{"formula": "Pb2 S2 Se1 Sn1", "sg": "P3m1", "xc": "PET-OMat-S (machine-learned potential)", "V/N [Å^3/atom]": 27}
{"formula": "LaCoSi", "sg": "P4/nmm", "case": "on the lattice of YCoSi", "xc": "PBEsol", "remark": "without LO-TO splitting", "ω_max(Γ) [cm-1]": 399}